First-principles data

crystal  symmetry  method  result  expt.
Ba2(BO3)I  P-3m1, no. 164  r2SCAN  calculated E_g^dir 4.36 eV; calculated band gap with SOC 4.36 eV  -
NaCu(SO4)F  C2/c, no. 15  r2SCAN+U  calculated E_g^dir 2.58 eV  -
LuSc(BO3)2  R-3, no. 148  HSE06  calculated E_g^dir 6.59 eV; calculated band gap with SOC 6.54 eV  -
Rb3LuP2  Ibam, no. 72  HSE06  calculated E_g^dir 1.46 eV; calculated band gap with SOC 1.46 eV  -
NbS4  C2/c  GW (G0W0 from r2SCAN)  calculated E_g^dir 1.94 eV; quasiparticle weight at the valence band maximum 0.74; quasiparticle renormalization factor Z at the CBM 0.76; calculated band gap with SOC 1.86 eV; calculated lowest direct bandgap including spin-orbit interaction 1.93 eV  -
Fr2MnBr6  Fm-3m, no. 225  r2SCAN+U+rVV10  calculated E_g^dir 0.60 eV; calculated band gap with SOC 0.50 eV  -
PuZrF6  Fm-3m  HSE06  calculated E_g^dir 0.66 eV  -
Cs4Fe2S5  P-1, no. 2  HSE06  calculated E_g^dir 2.57 eV  -
Pb2ReF8  P-1, no. 2  HSE06  calculated E_g^dir 4.01 eV  -
strontium lithium aluminum nitride  P-1, no. 2  HSE06  calculated E_g^dir 4.39 eV; calculated band gap with SOC 4.09 eV  optical gap 4.7 eV
Hg7O3Cl2  Pbcm  HSE06  calculated E_g^dir 1.79 eV; calculated band gap with SOC 1.81 eV; calculated lowest direct bandgap including spin-orbit interaction 1.81 eV  -
Rh3SBr7  P3m1, no. 156  HSE06  calculated E_g^dir 2.18 eV; calculated band gap with SOC 2.10 eV  -
C20H12FeN8Pt  P-1  HSE06  calculated E_g^dir 2.84 eV; calculated band gap with SOC 2.79 eV; calculated lowest direct bandgap including spin-orbit interaction 2.79 eV  -
Ba2NbVO6  I4/mmm  HSE06  calculated E_g^dir 1.79 eV  -
Cs2Bi2PaS6  C2/m, no. 12  HSE06  calculated E_g^dir 2.10 eV  -
lanthanum oxyselenide  P6_3/mmc, no. 194  HSE06  calculated E_g^dir 3.30 eV; calculated band gap with SOC 3.06 eV; calculated lowest direct bandgap including spin-orbit interaction 3.16 eV  -